Simulation summary

[optB88-vdW] lanthanum gold sulfide (LaAuS2) (#57), As-on-S substitution (5-fold site), on 1 of 16 sublattice sites (remark: doubtful: it includes the strain energy of another functional's geometry): substitutional energy = 2.71 eV
[r2SCAN+rVV10] thortveitite-type indium disilicate, Ti-on-Si substitution, on 1 of 6 sublattice sites: substitutional energy = -0.21 eV
[PET-MAD-S 1.6 (machine-learned potential)] Ru5Rh2Al7 intermetallic (#10), Ag-on-Ru substitution (site 2 of 3), on 1 of 10 sublattice sites: substitutional energy = 0.62 eV
[PET-OMat-S (machine-learned potential)] CaCu5-type YbNi5, Co-on-Ni substitution (8-fold site), on 1 of 30 sublattice sites: substitutional energy = 0.27 eV
[SCAN] GeBi4STe6 (#164), Cl-on-Te substitution (site 3 of 3), on 1 of 18 sublattice sites (remark: doubtful: it includes the strain energy of another functional's geometry): substitutional energy = -0.41 eV
[optB88-vdW] Y6Sb5Se (C2/m), As substituting for Sb (site 2 of 3), 1 in 15 (remark: doubtful: it includes the strain energy of another functional's geometry): substitutional energy = -0.72 eV
[BLYP] ilmenite-type magnesium metagermanate (#148), Co-on-Mg substitution, on 1 of 8 sublattice sites (remark: doubtful: it includes the strain energy of another functional's geometry): substitutional energy = 4.62 eV
[r2SCAN] AuCu2Zn intermetallic (#25), Ga-on-Zn substitution, on 1 of 8 sublattice sites: substitutional energy = 0.11 eV